a-SiO2 (4.1 OH/nm²), reaction [C4H9O3P]H* + Hf(OtBu)4 → [C4H9O3P]Hf(OtBu)3* + tBuOH (Hf(OtBu)4 = tetrakis(tert-butoxo)hafnium) at a full inhibitor layer of butylphosphonic acid (bound by BuPO3H2 + OH* → PC4H10O3* + H2O; 3.4 per nm²), less one molecule per cell,, 1.45 nm² cell, gas at 10 Pa; transition-state theory on rev-vdW-DF2//r2SCAN+rVV10 (remark: not checked against measurements; a chelated product may be lower; an upper limit; one patch of a glass that a learned potential made; the slab has a lower form; with estimated vibrations); Arrhenius activation energy of desorption of the gaseous product (250 °C): 0.52 eV; log10 of the rate constant of desorption of the gaseous product in s⁻¹ (250 °C): 12.4
β-Si3N4(0001) with 6.0 OH and 6.0 NH per nm², carrying the product of Ru(dmbd)(CO)3 → Ru(dmbd)(CO)2* + CO, reaction Ru(dmbd)(CO)2* + H2 → Ru(dmbd)(CO)2(H2) (which leaves the surface), 1.50 nm² cell, gas at 10 Pa; transition-state theory on r2SCAN+rVV10 (remark: not checked against measurements; the slab has a lower form); Arrhenius activation energy of desorption of the gaseous product (250 °C): 0.50 eV; log10 of the prefactor of desorption of the gaseous product in s⁻¹ (250 °C): 17.4; log10 of the rate constant of desorption of the gaseous product in s⁻¹ (250 °C): 12.6